First-principles data

[transition-state theory on r2SCAN+rVV10 (no better than guessing on published processes)] clean W(110) compared with amorphous SiO₂ with an OH density of 4.1 nm⁻², initial uptake of (cyclopentadienyl)tris(dimethylamido)hafnium with no inhibitor, precursor at 10 Pa (remark: this method missed its lab check on sticking probabilities; first steps on ideal surfaces, not a film's selectivity; one patch of a glass that a learned potential made; the slab has a lower form; this approach missed its lab check on selectivity; uptake on W(110) may be too high): log10 of the ratio of the uptake rate on W(110) to that on SiO₂ at 150 °C = 0.0, log10 of the ratio of the uptake rate on W(110) to that on SiO₂ at 250 °C = 0.0, log10 of the ratio of the uptake rate on W(110) to that on SiO₂ at 350 °C = 0.0